Calculated properties

Calculations on the reaction Al* + 3 F* + 2 Hdmae(g) → Al vacancy + AlF(dmae)2(g) + 2 HF(g) (dmae = 2-dimethylaminoethoxide) at a top Al atom (originally bonded to 3 F and 3 O) on fluorine-passivated α-Al2O3(0001) with 10.2 fluorine atoms per nm² (in a rebuilt form of the surface, 1.37 nm² cell) with HSE06-D3(BJ)//r2SCAN+rVV10 (remark: r2SCAN+rVV10 missed its lab check on which materials etch; the surface has many rebuilt forms, and lower ones may exist) yield an overall reaction energy per atom removed of 3.57 eV.
With RPBE//r2SCAN+rVV10, we obtain for the reaction Ga* + 3 F* + 2 H(Me2amd)(g) → Ga vacancy + GaF(Me2amd)2(g) + 2 HF(g) (Me2amd = N,N'-dimethylacetamidinate) at a top Ga atom (originally bonded to 6 F) on GaF3(01-12) at its sixfold site (2.01 nm² cell) (remark: r2SCAN+rVV10 missed its lab check on which materials etch) an overall reaction energy per atom removed of 2.03 eV.
With rev-vdW-DF2//r2SCAN+rVV10, we obtain for the reaction Ca* + 2 F* + 2 PMe3(g) → Ca vacancy + CaF2(PMe3)2(g) at a top Ca atom (originally bonded to 7 F) on CaF2 (111) (1.52 nm² cell) (remark: not checked against measurements) an overall reaction energy per atom removed of 4.43 eV.
Calculations on the etch reaction NiCl2(s) + 2 NH3(g) → Ni(NH2)2(g) + 2 HCl(g) of crystalline NiCl2 (space group R-3m) with rev-vdW-DF2//r2SCAN+rVV10 (remark: only r2SCAN+rVV10 has a lab check's verdict; another spin state is close in energy; its electronic state is in doubt) yield an overall reaction energy per atom removed of 3.74 eV.
Calculations on the reaction Mn* + 2 Cl* + 2 HI(g) → Mn vacancy + MnI2(g) + 2 HCl(g) at a top Mn atom (originally bonded to 5 Cl) on MnCl2 (10-14) (1.58 nm² cell) with ωB97M-V//r2SCAN+rVV10 (remark: r2SCAN+rVV10 missed its lab check on which materials etch) yield an overall reaction energy per atom removed of 2.82 eV.
With ωB97M-V//r2SCAN+rVV10, we obtain for the etch reaction ZnF2(s) + Hacnac(g) → ZnF(acnac)(g) + HF(g) (acnac = 4-iminopent-2-en-2-olate) of crystalline ZnF2 (space group P42/mnm) (remark: only r2SCAN+rVV10 has a lab check's verdict) an overall reaction energy per atom removed of 2.12 eV.
With r2SCAN+rVV10, we obtain for the reaction Hf* + 4 F* + TMEDA(g) → Hf vacancy + HfF4(TMEDA)(g) (TMEDA = tetramethylethylenediamine) at a top Hf atom (originally bonded to 6 F) on amorphous HfOF2 (1.39 nm² cell) (remark: not checked against measurements; one site of one small amorphous model) an overall reaction energy per atom removed of 0.79 eV.
Calculations on the etch reaction NiF2(s) + 2 H2(g) → NiH2(g) + 2 HF(g) of crystalline NiF2 (space group P42/mnm) with rev-vdW-DF2//r2SCAN+rVV10 (remark: only r2SCAN+rVV10 has a lab check's verdict; another spin state is close in energy) yield an overall reaction energy per atom removed of 4.36 eV.
Calculations on the etch reaction 1/2 La2O3(s) + 3 HCl(g) + PMe3(g) → LaCl3(PMe3)(g) + 1.5 H2O(g) of crystalline La2O3 (space group P-3m1) with RPBE//r2SCAN+rVV10 (remark: only r2SCAN+rVV10 has a lab check's verdict) yield an overall reaction energy per atom removed of -1.42 eV.
Calculations on the reaction In* + 3 F* + 3 Htfac(g) → In vacancy + In(tfac)3(g) + 3 HF(g) (tfac = trifluoroacetylacetonate) at a top In atom (originally bonded to 3 O and 3 F) on fluorinated In2O3(111) surface of the bixbyite phase at a F coverage of 3.4 nm⁻² (1.78 nm² cell) with rev-vdW-DF2//r2SCAN+rVV10 (remark: r2SCAN+rVV10 missed its lab check on which materials etch) yield an overall reaction energy per atom removed of 4.15 eV.
With rev-vdW-DF2//r2SCAN+rVV10, we obtain for the etch reaction FeCl2(s) + 2 CH3CN(g) → FeCl2(CH3CN)2(g) of crystalline FeCl2 (space group C2/m) (remark: only r2SCAN+rVV10 has a lab check's verdict) an overall reaction energy per atom removed of 0.10 eV.
With RPBE//r2SCAN+rVV10, we obtain for the reaction Sc* + 3 F* + Si(CH3)3(OCH3)(g) → Sc vacancy + ScF2(OCH3)(g) + SiF(CH3)3(g) at a top Sc atom (originally bonded to 6 F) on sixfold-coordinated site on ScF3(100) (1.62 nm² cell) (remark: r2SCAN+rVV10 missed its lab check on which materials etch; includes a rearrangement of the surface; the vacancy's form may be peculiar to r2SCAN+rVV10) an overall reaction energy per atom removed of 4.10 eV.